DFT results

YbRu2Ge2 (I4/mmm), neutral Ge-on-Ru antisite, 25-atom cell by PBEsol -> DOS within ~0.4 eV of EF 2.691 states/eV per atom
Nb4B2SnAs (P-6m2) by HSEsol -> DOS within ~0.4 eV of EF 0.275 states/eV per atom
GdB4 (No. 127), Ca_Gd defect, 1/8 substitution by PBEsol -> lattice parameter a 7.093 Å, unit cell dimension c 4.016 Å, mean distance between the dopant and its 18 nearest neighbours 2.818 Å, change in cell volume per atom 0.163 %
NaLiInGaS4 (I-4) by r2SCAN (remark: doubtful: the cell and its end members may not have kept one structure) -> E_mix (ref. Li2InGaS4 and Na2InGaS4, both I-4) 25.19 meV/atom
RbGeSbBr6 (No. 149), (11-20) facet, 10.8 Å thick layer by PBEsol+D3(BJ) (remark: doubtful: it includes the strain energy of another functional's geometry) -> surface formation energy 0.29 J m-2
Ta5Mo2 (No. 12), (001) facet, 14.3 Å thick layer by HSE06 -> calculated band-gap energy 0.00 eV
tetragonal PdS, Hf_Pd defect (site 3 of 3), 1/16 substitution by SCAN+rVV10 -> calculated widest band gap in the vicinity of the Fermi level 0.232 eV, calculated gap between the highest occupied and lowest unoccupied levels 0.000 eV [experimental value: undoped PdS (P42/m): band gap 1.6 eV]
Y8FeGa2 (No. 12), (110) facet, 9.5 Å thick layer by PBEsol -> E_vac − EF 3.23 eV